Task: estimate the r2SCAN+U+rVV10 result for monoclinic K2VBr6 [No. 12].
Answer: calculated least direct gap 0.84 eV